First-principles data

[HSE06] wurtzite GaN, substitutional B on the Ga site complexed with the Ga self-interstitial, in its lowest form at each charge (remark: a charge isn't stable at this strain; not checked against measurements): CTL (+1/0) referenced to the valence band edge, +2% in-plane biaxial strain on (001) = 3.004 eV